Calculated properties

1. TaC in Fm-3m, I trapped at a vacancy of Ta, I next to 6 C, including the vacancy's formation, I taken from HI with release of H2, removed Ta referred to the pure element: RPBE on rescaled r²SCAN geometries (remark: not checked against measurements) solution energy without ZPE correction 10.08 eV, heat of solution with the ZPE correction calculated in r2SCAN 10.11 eV
2. aqueous [In(C2H3N3)2(OH)(H2O)3]²⁺, octahedral, singlet, ligand bound by 2 ring N, protonated at ring N ×2; ligand, in any protonation state: 1,2,4-triazole: ωB97M-V/SMD//B3LYP-D4 with 12 explicit outer waters sum of IAO charges on the outer-shell water molecules 0.31 e
3. diffusion of the pair of substitutional P and a vacancy on Si sites along the Σ11 (113)[1-10] symmetric tilt grain boundary in fluorite NiSi2: RPBE (remark: not checked against measurements) point-defect segregation energy from bulk NiSi2 (negative if exothermic) -0.85 eV
4. amorphous Zr2Al2O7, reaction Zr-O + H2 → Zr-H + H-O of one molecule with one Zr-O bond, at one 2.17 Å bond picked as typical, with the attacked Zr bonded to 7 O, and the leaving O to 1 Al and 2 Zr at angles of 97° and 107° to the bond, at the transition state: r²SCAN+rVV10 (remark: a learned potential made the glass; other bonds change too; the attacked bond doesn't fully break) distance between the attacked Zr and the leaving O 2.43 angstrom, interatomic distance from the attacked Zr center to the attacking H of the reacting molecule 2.06 angstrom, interatomic distance between the reacting molecule's attacking H and the migrating H 1.22 angstrom, distance between the leaving O and the transferred H 1.06 angstrom
5. TiN(111) covered by 2/3 ML O + 1/3 ML OH, both on the N sites that continue the bulk lattice, surface O atom (bonded to 3 Ti; 0.2 Å below the adsorbate-free surface's top heavy atom) beside the adsorbed product of the step O-H* + AlMe3 → O-AlMe2* + CH4, coverage 1.08 per nm²: r²SCAN on r²SCAN+rVV10 geometries (remark: an idealized termination; the product may have lower forms) Bader charge on O in the ground state -1.20 e, atoms-in-molecules (AIM) charge on O with the core vacancy present and its charge counted -0.80 e
6. product complex of the gas-phase silylation Co(acac)2 + SiH2Cl2 → Co(SiHCl2)(acac) + Hacac, quartet; Hacac: acetylacetone (enol), acac: acetylacetonate: PW6B95-D3(BJ)//ωB97X-D3(BJ) (remark: not checked against measurements) enthalpy relative to the separated reactants at 298 K 58.3 kJ mol⁻¹
7. lone Nb ad-atom on Rh(110): RPBE (remark: the same calculation in r2SCAN+rVV10 missed its lab check on metal adatoms; the adatom is metastable, as it's lower once it enters or rearranges the surface) E_ad, free-atom reference (negative for exothermic adsorption) -6.902 eV
8. free-standing (011) slab of polar orthorhombic (Pca21) ZrO2 with 8 cation layers, polar axis c, 1×2 cell, with 1 × (F⁻ added on the positive face and O replaced by F on the negative face) per 76 Å² cell: one-shot HSE06 on r²SCAN+rVV10 orbitals and geometries (remark: not checked against measurements; it may have no barrier to the lower form; only metastable; the k-mesh can miss a band edge) bulk-referenced electron affinity (positive polarization face) 2.41 eV
9. F adsorbed on clean Si(111)-2×2 (adatom and rest-atom structure), 7.8 atoms/nm², reaction F(g) → F(surface), 1.53 nm² cell: HSE06//r²SCAN+rVV10 (remark: r2SCAN+rVV10 missed its lab check on metals; a rebuilt layer, which a real surface needn't reach) mean differential reaction energy over the range from zero to this coverage -5.43 eV
10. the product complex of the gas-phase ligand exchange Zr(N(CH3)2)4 + Al(CH3)3 → Zr(N(CH3)2)3(CH3) + Al(N(CH3)2)(CH3)2, singlet: ωB97X-D3(BJ) Al–N distance (bond formed in the reaction) 1.92 angstrom, Mayer bond order of the new Al–N bond made by the reaction 0.62
11. zinc-blende Si0.5Ge0.5 in #216, manganese-on-silicon substitution (Mn_Si), an ordered alloy, charge -1, spin 2, about Cs symmetry, nucleus: Ge with 3 Si at 2.37 to 2.38 Å and 1 Mn at 2.46 Å, 2.46 Å from the atom with the most spin: r²SCAN on HSE06 geometries (remark: may be spin-contaminated; the isotropic part lacks core polarization) isotropic component of the germanium-73 hyperfine tensor 3.97 MHz, uniaxial part (A∥ − A_iso)/2 of the Ge-73 hyperfine tensor -0.03 MHz
12. N on Ge's site with added H near the interface of GeO2 on Ge(001), 4.0 Å into the Ge from interface 1: HISS (remark: one site in one model; a metastable level in HSE06; the same calculation in HSE06 missed its lab check) thermodynamic transition level ε(0/-1) relative to the Ge valence band maximum 0.89 eV, thermodynamic transition level ε(-1/-2) relative to the Ge valence band maximum 0.66 eV
13. cubic Sc2O3, fluorine-on-oxygen substitution (F_O), net spin 1 μB at charge 0 and 0 μB at charge -1: DD-r²SCAN (remark: such values missed their lab check) E(q = 0, R_eq of q = -1) − E(q = 0, R_eq of q = 0) 1.03 eV, Huang–Rhys factor in charge state 0, starting from the geometry of charge state -1 21, ħΩ (charge 0, 0/-1 configuration coordinate) 42 meV, E(q = -1, R_eq of q = 0) − E(q = -1, R_eq of q = -1) 0.91 eV, Huang–Rhys factor in charge state -1, starting from the geometry of charge state 0 18, ħΩ (charge -1, 0/-1 configuration coordinate) 41 meV
14. indium gallium zinc oxide (InGaZnO4) in #10, aluminum-oxygen pair (Al_Ga–O_i), Ga and Zn ordered in rows, charge -2, C1 symmetry, atom: the defect's O, with 1 Ga and 2 Zn as neighbours: r2SCAN (remark: the structure may be metastable in r2SCAN) highest single-atom vibrational wavenumber with all other atoms frozen 601 cm-1, second-highest vibrational wavenumber from the single-atom partial Hessian (all other atoms frozen) 460 cm-1, Einstein wavenumber along the softest principal axis (all other atoms fixed) 419 cm-1
15. added V atom in a-Ru72B28, relaxed from the largest voids, mean over sites: r2SCAN (remark: a learned potential made the glass) net Bader charge on V in the relaxed resting position 1.21 e, V_Bader(V) at the energy minimum 8.6 Å^3, magnetic moment of V at rest (not at a saddle point) 0 Bohr magnetons, separation of the vanadium atom from its closest neighbor in the relaxed state 2.27 angstrom
16. hafnium boride (HfB2) in #191, AlB2-type structure, in tension along [0001], other stresses relaxed: r2SCAN true stress σ at a tensile strain of 1% 4.13 GPa, true stress σ at a tensile strain of 2.5% 10.0 GPa, true stress σ at a tensile strain of 5% 19.2 GPa, true stress σ at a tensile strain of 7.5% 27.1 GPa, true stress σ at a tensile strain of 10% 34.1 GPa, true stress σ at a tensile strain of 12.5% 40.0 GPa